DFT results

crystal & space group & case & method & result \\
\hline
YCuZn(10$\bar{1}$0) & P$\bar{6}$2m & 6.1 Å thick film & HSE06 hybrid DFT & density of states within about 0.2 eV of the Fermi level 0.686 states/eV per atom \\
YSc$_{4}$In$_{3}$N$_{8}$ & P2/m & - & HSE06 hybrid DFT & calculated widest gap near the Fermi level 2.141 eV; calculated gap between filled and empty levels 2.141 eV \\
ScGaAl & P$\bar{6}$m2 & tungsten on the scandium site, sublattice concentration 1/12 & DFT-LDA & density of states within about 0.4 eV of the Fermi level 0.385 states/eV per atom \\
RhPtPdSn & Pmmm & neutral platinum on the tin site, 32 atoms per supercell, pure elements as reference & r2SCAN meta-GGA & defect formation energy 2.05 eV \\